* OH-terminated amorphous SiO2 (4.1 OH nm⁻²), reaction O-H* + SiMe2Cl2 → O-SiMe2Cl* + HCl (first ligand exchange), 1.45 nm² surface cell: transition-state theory on HSE06-D3(BJ)//r2SCAN+rVV10 with a CCSD(T) cluster correction (remark: r2SCAN+rVV10 missed its lab check on barriers; one patch of a glass that a learned potential made) log10 of the reaction rate per free site (s⁻¹) from the gas phase at 1 Torr and 100 °C -8.2, log10 of the reaction rate per free site (s⁻¹) from the gas phase at 1 Torr and 200 °C -6.4, log10 of the reaction rate per free site (s⁻¹) from the gas phase at 1 Torr and 300 °C -5.2, log10 of the reaction rate per free site (s⁻¹) from the gas phase at 1 Torr and 400 °C -4.4, decadic logarithm of the unimolecular rate constant (s⁻¹) for reaction of the adsorbed complex at 100 °C -8.1, decadic logarithm of the unimolecular rate constant (s⁻¹) for reaction of the adsorbed complex at 200 °C -4.0